DFT results

Calculations on ReRbCl6 [R-3] with r²SCAN+D3(BJ)-ATM yield an electronic density of states near the Fermi level (within about 0.2 eV) of 0.506 states/eV per atom, a spin polarization around the Fermi energy of 100 % and a highest spin magnetic moment among all atomic sites of 1.414 Bohr magnetons.

With r2SCAN meta-GGA, we obtain for Sr2Cr2OSe2F2 [I4/mmm] (at 12 GPa) an electronic density of states near the Fermi level (within about 0.2 eV) of 0.216 states/eV per atom, a spin polarization around the Fermi energy of 84.16 % and a highest spin magnetic moment among all atomic sites of 3.236 Bohr magnetons.

With DFT (PBEsol), we obtain for RhAu2Zn3 [P4/mmm] an electronic density of states near the Fermi level (within about 0.2 eV) of 0.256 states/eV per atom, a Drude plasma energy ħω_p averaged over directions of 6.591 eV, a Drude plasma frequency for light polarized in the basal plane of 6.645 eV, a c-axis Drude plasma frequency of 6.481 eV, an orientationally averaged ρλ figure of merit of 11.38 10⁻¹⁶ Ω m² and a basal-plane resistivity scaling figure of merit (ρ0λ) of 10.88 10⁻¹⁶ Ω m².

With HSE06 hybrid DFT, we obtain for VH [Cccm] an electronic density of states near the Fermi level (within about 0.2 eV) of 0.205 states/eV per atom and a mean Fermi speed of 6.078 10⁵ m/s.

Calculations on GaCo7 [Fm-3m] with HSE12 (remark: doubtful: the cell isn't fully relaxed) yield an electronic density of states near the Fermi level (within about 0.2 eV) of 0.262 states/eV per atom, a spin polarization around the Fermi energy of -39.33 % and a highest spin magnetic moment among all atomic sites of 2.098 Bohr magnetons.

With PBEsol+SOC, we obtain for RhIrBaO6 [P312] an electronic density of states near the Fermi level (within about 0.2 eV) of 0.530 states/eV per atom.

With r2SCAN meta-GGA, we obtain for Fe2LaP2 [I4/mmm] (under 6 GPa pressure) an electronic density of states near the Fermi level (within about 0.2 eV) of 0.652 states/eV per atom.

With r2SCAN meta-GGA, we obtain for Ti2Nb2CN3 [P2/m] (same cell size and shape as Nb2Mo2CN3) an electronic density of states near the Fermi level (within about 0.2 eV) of 0.470 states/eV per atom.

With rVV10, we obtain for CdZn2As2 [R-3m] an electronic density of states near the Fermi level (within about 0.2 eV) of 0.342 states/eV per atom.

With rVV10, we obtain for Hf4PdAl [I422] an electronic density of states near the Fermi level (within about 0.2 eV) of 1.065 states/eV per atom.

Calculations on SnCGeSi5 [Pmm2] with DFT (PBEsol) yield an electronic density of states near the Fermi level (within about 0.2 eV) of 0.087 states/eV per atom.

With HISS, we obtain for TlV2 [I4/mmm] an electronic density of states near the Fermi level (within about 0.2 eV) of 0.397 states/eV per atom and a mean Fermi speed of 6.190 10⁵ m/s.

With HSE06 hybrid DFT, we obtain for 1T-PdTe2 (+2% [11-20] uniaxial strain, lateral dimensions fixed) an electronic density of states near the Fermi level (within about 0.2 eV) of 0.381 states/eV per atom, a mean Fermi speed of 6.909 10⁵ m/s, a strain energy of 4.022 meV atom⁻¹ and a uniaxial normal stress (compression negative) of 2.565 GPa.

Calculations on Mg2SbN [R-3m] (same cell size and shape as Mg2BiN) with DFT (PBEsol) yield an electronic density of states near the Fermi level (within about 0.2 eV) of 0.138 states/eV per atom.

With PBEsol+D3(BJ), we obtain for AuSr2O4 [I4/mmm] an electronic density of states near the Fermi level (within about 0.2 eV) of 0.078 states/eV per atom.

With OFR2, we obtain for L12 Pd3Ti (+1.5% (111) biaxial strain, out-of-plane dimension fixed) (remark: doubtful: the average over energy may be far from the value at the Fermi level itself, and can even change the other way) an electronic density of states near the Fermi level (within about 0.2 eV) of 0.535 states/eV per atom.